We ran HSE06 ΔSCF on r²SCAN geometries on an O atom (of a hydroxyl; neighbours Ga at 1.89 Å (which has 4 O), Ga at 1.90 Å (4 O); H at 0.991 Å; 0.99 Å from the defect) at interstitial H (charge +1; as a hydroxyl; nearest metals Ga at 2.4 Å, Ga at 2.5 Å, Ga at 2.7 Å, Ga at 3.1 Å and Ga at 3.4 Å) in amorphous GaZnO_x (Ga/Zn = 5/1) (remark: a learned potential made the glass; includes a lasting rearrangement of the glass; without the cell's charged background, about 0.2 eV higher per unit of positive charge) and found that its O 1s core-level shift (CLS) from the mean O binding energy in the pristine film is 1.93 eV.

We ran RPBE on rescaled r²SCAN geometries on Si on one Ir site paired with O displaced from the center of a second, vacant Ir site in Ir (Fm$\bar{3}$m) (108-site supercell, pair separation 1.70 Å, lattice-site separation 2.72 Å, no common host neighbors, O coordinated by 2 Ir) (remark: the same calculation in r2SCAN missed its lab check on indium's pairs in Cu and Ag; may include binding to the vacancy beside O; the interaction reaches far, so further shells and periodic images may matter) and found that its E$_b$ (positive if bound) is 1.248 eV.

We ran DFT-HSE06 on a Cr interstitial defect in ordered In$_{0.5}$Al$_{0.5}$P (P$\bar{4}$m2) (remark: a lower state may be missing; a less sure level; a charge may not be stable; this method missed its lab check on levels) and found that its emission FWHM at 300 K for electron capture in charge state +2 is 0.26 eV.

We ran optB88-vdW on rev-vdW-DF2 geometries on an ordered monolayer of the thiol C6H6S (R-SH → RS* + H*, R = phenyl, H* on a surface anion) on bare monoclinic ZrO2(001) (3.73 molecules per nm², 1 per cell) (remark: not checked against measurements; the surface may rebuild to a lower form) and found that its monolayer formation energy per molecule from the uncoated substrate and the vapor (negative values favorable) is -1.74 eV.

When the etch step (*Si)GeH3 + *Ge-H → *Si + *Ge + GeH4(g) (GeH4 leaving, with a neighbour's H; once the site has reacted with 2 H2) on dimerized Si$_{0.5}$Ge$_{0.5}$(100)-(2×1) with all dimer atoms singly capped by hydrogen (Ge center with bond distances of 1.53, 1.53 and 1.54 Å to H and 2.40 Å to Si before reaction, 2.40 Å bond cleaved, 1.22 nm² simulation cell) is calculated with rev-vdW-DF2//r²SCAN+rVV10 (remark: not checked against measurements; may include the relief of strain in an etched pit; one random arrangement of the alloy), the reaction energy to the adsorbed final state, before desorption is 0.82 eV.

We ran PBEsol on HSE06 geometries on the complex formed by a substitutional Mn impurity at the Ga site and a substitutional In impurity at the Ga site in α-GaN (charge +1, spin 3/2, about C1 symmetry, nucleus: N with 1 Mn at 1.88 Å and 3 Ga at 1.99 to 2.01 Å, 1.88 Å from the atom with the most spin) and found that its ¹⁴N isotropic hyperfine coupling constant is -1.28 MHz, its ¹⁴N dipolar HFCC A$_{dip}$ (A∥ = A$_{iso}$ + 2A_dip) is -1.16 MHz, its ¹⁴N nuclear quadrupole coupling constant is 0.77 MHz and its N↑ − N↓ in the atom's Voronoi cell is 0.011 electrons.

We ran r²SCAN ΔSCF on an O atom (neighbours Ga at 1.90 Å (which has 4 O), Ga at 1.90 Å (4 O), In at 2.08 Å (6 O); 2.56 Å from the defect) at an O vacancy holding one H (charge -1; as H on metal; the missing O was bonded to 1 In and 2 Ga; nearest metals Ga at 1.8 Å, Ga at 2.0 Å, In at 2.4 Å, Ga at 2.8 Å and In at 3.1 Å) in amorphous InGaO_x (In/Ga = 2/1) (remark: not checked against measurements; a learned potential made the glass; it may ionize in a larger cell; metals trap two of the electrons, and in HSE06 such forms are almost never as stable as charge +1; without the cell's charged background, about 0.2 eV higher per unit of positive charge) and found that its O 1s core-level shift (CLS) from the mean O binding energy in the pristine film is 0.07 eV.

We ran rev-vdW-DF2 on SiH$_4$* → SiH$_3$* + H* on I-precovered, Si-terminated TaSi$_2$(10$\bar{1}$2) (6.5 I/nm²) (cell cross-section 1.53 nm^2) (remark: this method missed its lab check on clean surfaces' barriers; the surface itself rearranges; an adsorbed state may be short-lived; the barrier may be far too high, as the path may not begin at the reactant's lowest pose; the layer rearranges into a higher form than its reference, and a lower one may exist; the search may have missed a lower arrangement of the layer; getting through the layer probably has a higher barrier) and found that its energy barrier for the surface reaction from the adsorbed initial state is 1.09 eV.

When the product complex of the gas-phase protolysis Ir(EtCp)(CO)2 + CH3OH → Ir(CH3O)(CO)2 + EtCpH (singlet; EtCpH: 1-ethylcyclopentadiene) is calculated with ωB97X-D3(BJ), the S − S(separated reactants) at 298 K and 1 bar is -162.9 J/(mol K) and the Hirshfeld fragment charge (first reactant) is 0.21 e.

When the reaction O-H* + O-Ni(iPr-amd)* → (O)2Ni* + HiPr-amd (later ligand exchange; following O-H* + Ni(iPr-amd)2 → O-Ni(iPr-amd)* + HiPr-amd; the grafted Ni is bonded to one O of the surface; iPr-amd = N,N'-diisopropylacetamidinato) on amorphous SiO2 with 4.1 OH per nm² (1.45 nm² cell) is calculated with transition-state theory on r²SCAN+rVV10 (remark: this method missed its lab check on barriers; may be largely strain; one patch of a glass that a learned potential made; the products lie above the transition state), the log10 of the rate constant in s⁻¹ at 100 °C is 11.1, the log10 of the rate constant in s⁻¹ at 200 °C is 11.4, the log10 of the rate constant in s⁻¹ at 300 °C is 11.6 and the log10 of the rate constant in s⁻¹ at 400 °C is 11.8.

We ran DFT-r2SCAN on an O atom (bonded to 1 In, 1 Ga and 1 Zn; 2.69 Å from the defect) at interstitial H (charge -1; as H on metal; nearest metals Zn at 1.7 Å, Zn at 1.9 Å, Zn at 2.5 Å, Zn at 2.8 Å and Zn at 3.1 Å) in amorphous mixed oxide of indium, gallium and zinc in the atomic proportions 2:1:3 (remark: such values missed their lab check; a learned potential made the glass; usually not the lowest form at this charge; includes a lasting rearrangement of the glass) and found that its oxygen-17 quadrupolar coupling C_Q is 4.32 MHz and its quadrupolar asymmetry parameter η$_Q$ is 0.89.

When the complex formed by a substitutional Al impurity at the Si site and a substitutional Al impurity at the Si site in O$_4$SiZr (I4$_1$/amd) (charge -1, spin 1/2, about Cs symmetry, nucleus: O with 1 Si at 1.63 Å and 2 Zr at 2.13 to 2.32 Å, 2.79 Å from the atom with the most spin, mean of 2 alike) is calculated with PBEsol on HSE06 geometries (remark: this charge is never the stable one; the sign means little, as η is near 1), the ¹⁷O quadrupolar coupling constant C$_Q$ is 2.26 MHz.